Computed values

## gaseous Ru(acac)3, name: tris(acetylacetonato)ruthenium
ωB97X-D3(BJ) results
shortest Ru-O distance (center to ligand): 1.995 Å
longest Ru-O distance (center to ligand): 2.023 Å
smallest O-Ru-O angle: 87 degrees
largest O-Ru-O angle: 178 degrees

## gaseous RuO(OH), name: hydroxooxoruthenium
ωB97X-D3(BJ) results
remark: a ground state's spin is unsure
shortest Ru-O distance (center to ligand): 1.618 Å
longest Ru-O distance (center to ligand): 1.825 Å
O-Ru-O angle: 159 degrees

## gaseous RuO2(OH)2, name: dihydroxodioxoruthenium
ωB97X-D3(BJ) results
shortest Ru-O distance (center to ligand): 1.647 Å
longest Ru-O distance (center to ligand): 1.874 Å
smallest O-Ru-O angle: 83 degrees
largest O-Ru-O angle: 125 degrees

## gaseous Ru(OH)3⁺, triplet, cation of: trihydroxoruthenium
ωB97X-D3(BJ) results
shortest Ru-O distance (center to ligand): 1.771 Å
longest Ru-O distance (center to ligand): 1.785 Å
smallest O-Ru-O angle: 117 degrees
largest O-Ru-O angle: 126 degrees